Calculated properties

BiSb (space group R3m), (11-20) surface, 9.0 Å film by PBEsol+D3(BJ) → E_surf 0.74 J m⁻²
GeAs (space group I4mm), neutral Ge interstitial, 32-atom cell, As-rich by PBE → defect formation energy 2.06 eV
(110)-oriented GeBiTe2 surface (space group P2/m), 9.2 Å film by PBEsol → electron work function 4.15 eV
PbCdSSe (space group R3m), neutral sulfur on the selenium site (S(Se)), 28-atom cell, from the pure elements by LAK (remark: doubtful: it includes the strain energy of another functional's geometry) → defect formation energy -0.38 eV